Calculated properties

Sr₂PdCu₃ (#191) was studied in r2SCAN meta-GGA, where its shear modulus equals 24.9 GPa and its Young's modulus equals 65.1 GPa.

Within r²SCAN+rVV10, Ca₂CdSb₂ (#36) is found to have a shear modulus of 24 GPa and a Young's modulus of 59 GPa.

Tl₂Ca₂O₅ (#36) was studied in r2SCAN meta-GGA, where its shear modulus equals 40 GPa and its Young's modulus equals 107 GPa.

Within r2SCAN meta-GGA, CaMoO4 (P4/nbm) is found to have a shear modulus of 40 GPa and a Young's modulus of 103 GPa. Experimentally, CaMoO4 (I41/a) has a Young's modulus of 103 GPa. Experimentally, CaMoO4 (powellite, I41/a) has a shear modulus of 39.9 GPa (single crystal, 298 K, isotropic average).

CrTaN₂ (#194) was studied in r2SCAN meta-GGA, where its shear modulus equals 224.8 GPa and its Young's modulus equals 543 GPa.

Within r²SCAN+rVV10, KLi₂Be₃P₃ (#11) is found to have a shear modulus of 31.1 GPa and a Young's modulus of 76.3 GPa.

Within r²SCAN+rVV10, Ag₅Au₃Hg₄P₈ (#10) is found to have a shear modulus of 19 GPa and a Young's modulus of 53 GPa.

Li2FeAlO4 (P2/m) was studied in r²SCAN+U, where its shear modulus equals 94 GPa and its Young's modulus equals 230 GPa.

Within r²SCAN+rVV10, Rb₄Pb₂Hf₃O₇ (#2) is found to have a shear modulus of 12 GPa and a Young's modulus of 31 GPa.

Rb₂Nb₃Re₃Te₆ (#174) was studied in r2SCAN meta-GGA, where its shear modulus equals 17 GPa and its Young's modulus equals 41 GPa.

Ti₃BeN (#63) was studied in r2SCAN meta-GGA, where its shear modulus equals 120 GPa and its Young's modulus equals 290 GPa.

AgHgSbSe₄ (#82) was studied in r²SCAN+rVV10, where its shear modulus equals 14.4 GPa and its Young's modulus equals 37.9 GPa.